formula & symmetry & functional & Re(ε) at 633 nm & absorptive part ε$_{2}$ of the complex permittivity for 633 nm light \\
\hline
Ni3GeAs & Pmmn & r2SCAN meta-GGA & -2.9 & 14 \\
TbNiBC & P4/nmm & r2SCAN meta-GGA & 0.90 & 19 \\